Computed values

Ag2Sn2SiGeSe8 [C2] was studied in LDA (remark: doubtful: it includes the strain energy of another functional's geometry), where its E_mix (ref. AgSnSiSe4 and AgSnGeSe4, both I-4) equals 0.103 meV atom⁻¹.
The (110) surface of LaScPd2 [P4/mmm] (11.9 Å film) was studied in r2SCAN, where its electron work function equals 2.89 eV.